First-principles data

We ran vdW-DF2 on the (100) surface of Ca2CdBi2 (Cmc21) (9.5 Å film) and found that its ionization energy is 4.23 eV.
We ran DFT-PBEsol on a (110)-oriented Ta₂Ni₃ surface (P4/nmm, tetragonal) (6.6 Å thick) and found that its surface energy per unit area is 2.47 J/m².
When Fe substituting for Si in cubic CaSiO3 perovskite (Pm-3m) (1 in 8) is calculated with DFT-r2SCAN, the total magnetic moment per cell is 4 Bohr magnetons and the maximum local spin moment is 3.363 Bohr magnetons.
We ran DFT-PBEsol on platinum at the iron position in FeMnAl₂ (P4/mmm, tetragonal) (substituted fraction x = 1/8) and found that its substitutional energy is -1.35 eV.